First-principles data

1. Li5HF4 [R-3m], Pd incorporated on the Li sublattice (site 2 of 3), substituted fraction x = 1/20: r²SCAN lattice constant a 2.836 Å, lattice constant c 35.73 Å, change in volume per atom 3.950 %
2. strontium silver gallium germanide (SrAg2GaGe) [I4mm]: r2SCAN+SOC density of states within about 0.4 eV of the Fermi level 0.379 states/eV per atom
3. K2NaCdF6 [I4/m], neutral H interstitial, 30-atom cell: r2SCAN+SOC (remark: doubtful: the average over energy may be far from the value at the Fermi level itself, and can even change the other way) density of states within about 0.4 eV of the Fermi level 0.423 states/eV per atom
4. tantalum vanadium carbide (TaV2C2) [R-3m]: r²SCAN density of states within about 0.4 eV of the Fermi level 0.512 states/eV per atom
5. scandium aluminum nitride (ScAlN2) [P3m1], (11-20) slab, 8.3 Å thick film: HSE calculated smallest direct gap 3.298 eV
6. Rb2MgHF3 [Immm], (100) slab, 4.0 Å thick film: HSE electron affinity 0.5 eV
7. Ge5Si [R32]: LDA calculated gap between filled and empty levels 0.000 eV
8. Y2Nb2C3 [P-1], neutral Y-on-Nb antisite, 35-atom cell, from the pure elements: BEEF-vdW (remark: doubtful: it includes the strain energy of another functional's geometry) formation energy 1.0 eV
9. ZrSn3SSe7 [P1], neutral Se-on-Sn antisite (site 1 of 3), supercell of 24 atoms: GW (G0W0 from r2SCAN) (remark: doubtful) calculated widest gap near the Fermi level 0.404 eV, calculated gap between filled and empty levels 0.404 eV
10. Cu2HgSnSe2S2 [Fmm2]: SOGGA volume 22 Å³/atom
11. magnesium yttrium platinum silicide (MgYPt2Si2) [P-3m1], (11-20) slab, 6.3 Å thick film: GGA-PBEsol surface energy 1.6 J/m2
12. SnSi7C8 [Pmm2]: HISS+SOC bulk modulus 231 GPa